Calculated properties

the gas-phase reaction TiBr(OMe)3 → TiBr(OMe)2 + OMe was studied in ωB97M(2)//PBE0-D3(BJ) (remark: not checked against measurements), where its bond dissociation energy at 298 K (as an enthalpy) equals 394.9 kJ/mol. the gas-phase reaction Si(nPr)4 → Si(nPr)3 + nPr was studied in ωB97M(2)//PBE0-D3(BJ), where its bond dissociation energy at 298 K (as an enthalpy) equals 377.4 kJ/mol. Within ωB97M(2)//PBE0-D3(BJ), the gas-phase reaction ZnFCl → ZnCl + F is found to have a bond dissociation energy at 298 K (as an enthalpy) of 502.1 kJ/mol. the gas-phase reaction SiBr2 → SiBr + Br was studied in ωB97M-V//PBE0-D3(BJ), where its bond dissociation energy at 298 K (as an enthalpy) equals 359.3 kJ/mol, its Gibbs free energy of reaction at 298 K and 1 bar equals 324 kJ/mol, its Gibbs free energy of reaction at 500 K and 1 bar equals 300 kJ/mol and its Gibbs free energy of reaction at 700 K and 1 bar equals 275 kJ/mol.